DFT results

[r²SCAN shifted to the HSE06 gap with spin–orbit coupling] Tl2BeBr4 in P21/m: RI at 589 nm (along b) = 2.16, index of refraction at 3° to the a-axis for a wavelength of 589 nm = 2.18, refractive index (589 nm, nearly ⊥ ab plane) = 2.21
[r²SCAN shifted to the HSE06 gap] Ag2O7Ru2 in C2/m: refractive index (589 nm, nearly ⊥ ab plane) = 3.25, RI at 589 nm (along b) = 3.07, index of refraction at 3° to the a-axis for a wavelength of 589 nm = 4.44
[r²SCAN+U+rVV10 shifted to the HSE06 gap] Cl3FMn2 in C2/m: RI at 589 nm (almost normal to the bc plane) = 1.71, refractive index at 589 nm at 4° to the c axis = 1.74, RI at 589 nm (along b) = 1.74
[r²SCAN+U shifted to the HSE06 gap] CoMg6O8Zn in P4/mmm: ordinary refractive index at 589 nm = 1.82, c-axis refractive index at 589 nm = 1.80